Calculated properties

When ReCsCl4 [Ama2] is calculated with r²SCAN+SOC, the valence-band spin splitting is 3 meV and the conduction-band spin splitting is 0.00 meV.
We ran r²SCAN+SOC on RbP7 [Pbcm] and found that its valence-band spin splitting is 0.00 meV, its valence-band linear Rashba/Dresselhaus spin-splitting coefficient is 0.00 eV Å, its conduction-band spin splitting is 0.00 meV and its linear spin-splitting coefficient of the conduction band is 0.00 eV Å.
When VHfAgO5 [C2/c] is calculated with r²SCAN+SOC, the valence-band spin splitting is 0.00 meV, the valence-band linear Rashba/Dresselhaus spin-splitting coefficient is 0.00 eV Å, the conduction-band spin splitting is 0.00 meV and the linear spin-splitting coefficient of the conduction band is 0.00 eV Å.
When Li2BaGeSe2S2 [C2] is calculated with r²SCAN+SOC, the valence-band spin splitting is 4 meV, the valence-band linear Rashba/Dresselhaus spin-splitting coefficient is 0.09 eV Å, the conduction-band spin splitting is 0.00 meV and the linear spin-splitting coefficient of the conduction band is 0.05 eV Å.
When C10H10N5O6V [P-1] is calculated with r²SCAN+SOC, the valence-band spin splitting is 0.00 meV, the valence-band linear Rashba/Dresselhaus spin-splitting coefficient is 0.00 eV Å, the conduction-band spin splitting is 0.00 meV and the linear spin-splitting coefficient of the conduction band is 0.00 eV Å.
When CeSr2O4 [Pbam] is calculated with r²SCAN+SOC, the valence-band spin splitting is 0.00 meV, the valence-band linear Rashba/Dresselhaus spin-splitting coefficient is 0.00 eV Å, the conduction-band spin splitting is 0.00 meV and the linear spin-splitting coefficient of the conduction band is 0.00 eV Å.
We ran r²SCAN+SOC on TiAc2N3H [Immm] and found that its valence-band spin splitting is 0.00 meV, its valence-band linear Rashba/Dresselhaus spin-splitting coefficient is 0.00 eV Å, its conduction-band spin splitting is 0.00 meV and its linear spin-splitting coefficient of the conduction band is 0.00 eV Å.
When C16H14IN3O2 [P1] is calculated with r²SCAN+SOC, the valence-band spin splitting is 30 meV, the valence-band linear Rashba/Dresselhaus spin-splitting coefficient is 0.15 eV Å and the conduction-band spin splitting is 0.00 meV.
When TiUCdO6 [P-31c] is calculated with r²SCAN+SOC, the valence-band spin splitting is 0.00 meV, the valence-band linear Rashba/Dresselhaus spin-splitting coefficient is 0.00 eV Å, the conduction-band spin splitting is 0.00 meV and the linear spin-splitting coefficient of the conduction band is 0.00 eV Å.
We ran r²SCAN+SOC on BaAgI3 [C2/m] and found that its valence-band spin splitting is 0.00 meV, its valence-band linear Rashba/Dresselhaus spin-splitting coefficient is 0.00 eV Å, its conduction-band spin splitting is 0.00 meV and its linear spin-splitting coefficient of the conduction band is 0.00 eV Å.
We ran r²SCAN+SOC on ScSeBr [Pmmn] and found that its valence-band spin splitting is 0.00 meV, its valence-band linear Rashba/Dresselhaus spin-splitting coefficient is 0.00 eV Å, its conduction-band spin splitting is 0.00 meV and its linear spin-splitting coefficient of the conduction band is 0.00 eV Å.
When GaInF4 [C2/c] is calculated with r²SCAN+SOC, the valence-band spin splitting is 0.00 meV, the valence-band linear Rashba/Dresselhaus spin-splitting coefficient is 0.00 eV Å, the conduction-band spin splitting is 0.00 meV and the linear spin-splitting coefficient of the conduction band is 0.00 eV Å.
When LiRb2PO4 [Cmc21] is calculated with r²SCAN+SOC, the valence-band spin splitting is 0.00 meV and the conduction-band spin splitting is 0.00 meV.
When NaRb2Cs3Cl6 [C2/m] is calculated with r²SCAN+SOC, the valence-band spin splitting is 0.00 meV, the valence-band linear Rashba/Dresselhaus spin-splitting coefficient is 0.00 eV Å, the conduction-band spin splitting is 0.00 meV and the linear spin-splitting coefficient of the conduction band is 0.00 eV Å.
We ran r²SCAN+SOC on PtSrBaO3 [C2/m] and found that its valence-band spin splitting is 0.00 meV, its valence-band linear Rashba/Dresselhaus spin-splitting coefficient is 0.00 eV Å, its conduction-band spin splitting is 0.00 meV and its linear spin-splitting coefficient of the conduction band is 0.00 eV Å.
When RhKBr4 [C2/c] is calculated with r²SCAN+SOC, the valence-band spin splitting is 0.00 meV, the valence-band linear Rashba/Dresselhaus spin-splitting coefficient is 0.00 eV Å, the conduction-band spin splitting is 0.00 meV and the linear spin-splitting coefficient of the conduction band is 0.00 eV Å.